First-principles data

DFT (LDA) gives perovskite-type CaTiO3 in which neodymium replaces 6 of the calcium atoms and aluminum replaces 6 of the titanium atoms in 8 formula units (one special quasirandom structure relaxed to zero stress, space group Pm, pseudocubic a ≤ b ≤ c) (remark: not checked against measurements; includes local shifts around the defects) a site-averaged Ti polar displacement δa of 0.000 Å, a mean polar off-centring of titanium along the b axis of 0.047 Å, an average polar shift of Ti in the c direction of 0.054 Å and an ionic contribution to the polarization based on formal charges of 0.7 μC/cm2.
PBEsol on HSE06 geometries gives the Ca–Be complex (Ca_Al–Be_Al) in wurtzite AlN (space group P63mc, no. 186) (charge -1, spin 1/2, about C1 symmetry, nucleus: N with 1 Be at 1.80 Å and 3 Al at 1.88 to 1.89 Å, 2.62 Å from the atom with the most spin) a ¹⁴N isotropic hyperfine coupling constant of 12.4 MHz, a ¹⁴N dipolar HFCC A_dip (A∥ = A_iso + 2A_dip) of 7.31 MHz, a ¹⁴N quadrupole coupling constant e²qQ/h of 0.87 MHz and an atomic spin population (Voronoi partitioning) of 0.143 electrons.
PBEsol ΔSCF on r2SCAN geometries predicts that the Te–Mg complex (Te_P–Mg_Ga) in 3C-GaP (charge 0, atom: Mg with 3 P at 2.43 Å and 1 Te at 2.72 Å, part of the defect) (remark: such values missed their lab check, which had only other elements; one k-point can split like atoms by about 0.3 eV; the frozen core may make Mg's shifts 10 to 20% too large) has a Mg 2p BE shift referenced to the magnesium-on-gallium defect with charge -1 of 0.50 eV.
hybrid DFT (HSE06) gives Re on Al's site in Al7BN8 (space group Cm) (an ordered alloy, on the 4b site with 4 N neighbours at a mean 1.90 Å, with the pure elements as reservoirs) (remark: a hybrid suits this metal reservoir poorly; not checked against measurements) an E_form at the VBM (q = 0) of 6.44 eV, an E_form at the VBM (q = -1) of 9.85 eV, an E_form at the VBM (q = -2) of 14.10 eV and an E_form at the VBM (q = -3) of 19.05 eV.
optB88-vdW//rev-vdW-DF2 predicts that the reaction TiCl4* → TiCl3* + Cl* on Al-terminated γ-TiAl(110) precovered with 6.6 C2H5 per nm² (1.37 nm² cell) (remark: the same calculation in rev-vdW-DF2 missed its lab check on clean surfaces' barriers; the surface itself rearranges; the program warned about an electronic state; an adsorbed state may be short-lived; the saddle has no imaginary mode on a rigid slab; the layer rearranges into a higher form than its reference, and a lower one may exist; may include a further rebuilding of the surface) has an ETS − EIS, with the adsorbed reactant as initial state of 1.80 eV.
HSE06 band edges on the r2SCAN+rVV10 line-up predicts that a shorted capacitor of tetragonal (P4mm) PbTiO3 (001) on SrO-ended SrRuO3(001) and under Ag(001) (thickness 17 cation planes, TiO2 ending, SrRuO3 (cubic perovskite) and Ag (fcc) strained to fit the film, abrupt monodomain, downward polarization) (remark: this method missed its lab check; the top electrode is strained by up to 5.0%; sensitive to the k-mesh; carriers spilled into the film in r2SCAN+rVV10, so barriers and fields reflect a pinned band edge, not the interface) has an electron Schottky barrier height with polarization pointing away from the interface of 1.36 eV, an electron SBH at the interface on the head side of the polarization vector of 0.09 eV, a hole barrier height for polarization directed away from the interface of 1.51 eV and a Φp (P pointing toward the interface) of 2.78 eV.
DFT (LDA) predicts that polar orthorhombic (Pca21) HfO2 with Y on 12.5% of the cation sites and compensating vacancies on 3.12% of the O sites ((001) film at 0% biaxial strain, one quasi-random Hf28Y4O62 cell, uniform polarization reversal through the tetragonal structure) (remark: the same calculation in r2SCAN+rVV10 missed its lab check; the tetragonal structure is distorted; real films switch at far lower fields) has a forward-switching intrinsic Ec, from the steepest gradient of the energy–polarization path of 10.1 MV/cm and an intrinsic coercive field from the maximum slope of the switching path, backward of 7.5 MV/cm.
optB88-vdW on rev-vdW-DF2 geometries predicts that an ordered monolayer of the alcohol C10H5F17O (R-OH → RO* + H*, R = 1H,1H,2H,2H-perfluorodecyl, H* on a surface anion) on uncoated rutile-phase TiO2(110) (remark: this kind of calculation missed its lab check; sensitive to the slab's thickness; at one density or more, protons moved, so the layer isn't quite the equation's product) has a grafting density σ with minimum energy per molecule (σ = 2.09, 2.61 or 3.49) of 2.09 molecules/nm².
r2SCAN on HSE06 geometries predicts that the Co interstitial (Co_i) in diamond cubic Si (space group Fd-3m, no. 227) (charge 0, spin 1/2, about D3d symmetry, nucleus: Si with 4 Si at 2.36 to 2.37 Å, 3.52 Å from the atom with the most spin, mean of 2 alike) (remark: not HSE06's ground state; the isotropic part lacks core polarization) has a ²⁹Si a_iso of -10.9 MHz and an axial spin-dipolar term b of the ²⁹Si A-tensor (A∥ = a_iso + 2b) of -0.42 MHz.
r2SCAN+rVV10//rev-vdW-DF2 gives SiH3 on Co/Si-terminated CoSi(100) in the presence of preadsorbed CH3 (6.8 × 10¹⁴ cm⁻²) (surface cell area 1.17 nm²) (remark: the same calculation in rev-vdW-DF2 missed its lab check on clean surfaces; the slab's lower magnetic state isn't used) a formation energy relative to SiH4(g) and H2(g) of -0.74 eV and an adsorption energy penalty vs. the clean surface (positive = weaker binding) of 0.71 eV.
rev-vdW-DF2//r2SCAN+rVV10 gives the reaction Ga(CF3COO)* + 2 F* → Ga vacancy + GaF2(CF3COO)(g) at a top Ga atom (originally bonded to 5 F) on 5-coordinated surface site of GaF3 (01-12) (2.01 nm² surface cell) (remark: not checked against measurements) an energy to desorb the etch product of 4.34 eV.
DFT (r2SCAN) predicts that Ag replacing Cu at the (112)[1-10] STGB in θ-CuAl2 (one solute per 0.83 nm² of GB, occupying the Cu site that is most compressed) (remark: not checked against measurements) has a bulk-to-segregation-site energy difference for the solute, substitutional in bulk CuAl2 as reference (negative = exothermic segregation) of -0.14 eV.
r2SCAN+rVV10 predicts that one Ne atom in glassy ZrSiO4 (at one cell's bottleneck, in a ring of 2 Zr, 4 Si and 6 O atoms, centred 1.61 Å from the nearest atom of the undisturbed glass, closest contact Ne to O 2.32 Å, at the transition state) (remark: a learned potential made the glass) has a highest harmonic frequency from the guest-only partial Hessian of 360 cm⁻¹ and a 2nd largest harmonic wavenumber of the guest species with the host immobilized of 180 cm⁻¹.
PBEsol on HSE06 geometries gives the Ta–C complex (Ta_Hf–C_O) in m-HfO2 (charge -2, spin 1/2, on the O site with 4 Hf at a mean 2.20 Å, about C1 symmetry, nucleus: O with 2 Hf at 2.03 to 2.11 Å and 1 Ta at 2.08 Å, 2.08 Å from the atom with the most spin) a ¹⁷O hyperfine coupling (Axx + Ayy + Azz)/3 of 4.06 MHz, an A_dip(¹⁷O) (A∥ = A_iso + 2A_dip) of -1.97 MHz, a ¹⁷O CQ of -1.60 MHz and an atomic spin population (Voronoi partitioning) of 0.038 electrons.
DFT (r2SCAN) predicts that Ta on Zr's site in amorphous Ni50Zr50 (mean over sites) (remark: a learned potential made the glass) has a net atomic charge of Ta from Bader analysis of 0.44 e, a Ta Bader volume of 18.4 Å³, a magnetic moment on Ta of 0 Bohr magnetons and a nearest-neighbour distance from Ta of 2.47 Å.
r2SCAN+rVV10 gives the band of the Ir-H stretch of IrH bonded to 9 Ir (one mode per cell) at the reacting site before the step Me* + H* → CH4 (earlier: CH4 dissociates at a bond to H) on bare Ir(111) (1.0 nm² cell) (remark: such values missed their lab check in r2SCAN+rVV10) a harmonic frequency of 2200 cm⁻¹, an anharmonic wavenumber ν̃_anh (Morse approximation) of 2117 cm⁻¹ and a ν̃_harm with H replaced by ²H of 1560 cm⁻¹.